Q: What does r2SCAN+rVV10 give for an O vacancy near the interface of GeO2-on-Ge(001) (structure model 2) (1.5 Å into the Ge from interface 1, total charge 0, reaction: Ge-Ge + H2O → Ge-OH + H-Ge) (remark: one path at one site in one model; the products have a lower arrangement; not checked against measurements)?
A: The energy of the final state relative to the neutral site alone and H2O in the gas is 0.79 eV.